* Ni₄ZnGa (Amm2): r2SCAN ΔH_f -0.23 eV/atom
* ruthenium tetraphosphide (RuP₄) (P2₁/c): r2SCAN ΔH_f -0.52 eV/atom
* UNi₄Si (Cmmm), nonmagnetic calculation: r2SCAN ΔH_f -0.41 eV/atom
* germanium difluoride (GeF₂) (P4₁2₁2): PBE ΔH_f -2.09 eV/atom [measured: GeF2 (P212121): formation enthalpy -157.35 kcal/mol (298 K)]
* triiron boride (Fe₃B) (Cmcm): r2SCAN ΔH_f -0.17 eV/atom
* SiNH (Pmn21): r2SCAN ΔH_f -0.73 eV/atom
* ZrAl8C7 (R-3m): r2SCAN ΔH_f -0.32 eV/atom
* Lu₃TaO₄N₂ (P1): HSE06 ΔH_f -2.83 eV/atom
* KAg₃O₂ (Ibam): r2SCAN ΔH_f -0.51 eV/atom
* BaAg₂GeS₄ (I-42m): HSE06 ΔH_f -0.91 eV/atom
* Na₂ThN₂ (P-3m1): r2SCAN ΔH_f -0.87 eV/atom
* Sc₂MnGa₆ (Fm-3m): PBE ΔH_f -0.39 eV/atom
* EuAc₂O₄Cl (P4/mmm): r2SCAN+rVV10 ΔH_f -3.37 eV/atom
* Zr₂OsPt (Cmcm), nonmagnetic calculation: r2SCAN ΔH_f -0.85 eV/atom
* AgCuSiS₃ (Cc): r2SCANh ΔH_f -0.54 eV/atom
* LiAlTi2O6 (R3): r2SCAN ΔH_f -3.17 eV/atom
* FeP (P42/mmc): PBE ΔH_f -0.21 eV/atom [measured: FeP (Pnma): formation enthalpy -30 kcal/mol, or -0.65 eV/atom (298 K)]
* LaEuO₃ (P3m1): r2SCAN ΔH_f -3.38 eV/atom
* BaLaFe₇Co (P-3m1): r2SCAN ΔH_f 0.02 eV/atom
* antifluorite rubidium telluride: r2SCAN ΔH_f -1.21 eV/atom
* MnHfO₃ (Ibca): r2SCAN+U ΔH_f -3.10 eV/atom
* SrZrN₂ (I-42d): r2SCAN ΔH_f -1.48 eV/atom
* thallium tetrathiophosphate (Tl₃PS₄) (P6₃): r2SCAN ΔH_f -0.51 eV/atom
* dihafnium sulfide (Hf₂S) (P6₃/mmc): r2SCAN+D4 ΔH_f -1.07 eV/atom
* Rb₃Co₂O₅ (P1): r2SCAN+U ΔH_f -1.35 eV/atom
* Fr₂KYCl₆ (Fm-3m): HSE06 ΔH_f -2.31 eV/atom
* KNb(AsO₄)₂ (Pnma): r2SCAN+rVV10 ΔH_f -1.96 eV/atom
* ZrPdAl (P-62m): r2SCAN ΔH_f -0.80 eV/atom
* YNiIr (Imma): r2SCAN ΔH_f -0.67 eV/atom
* CsZnSb₂ (I4/mmm): r2SCAN+rVV10 ΔH_f -0.34 eV/atom
* Si₃N₂H₃Cl₇ (Cm): r2SCAN+D4 ΔH_f -1.13 eV/atom
* SrMnGeSi (I-4m2): r2SCAN ΔH_f -0.46 eV/atom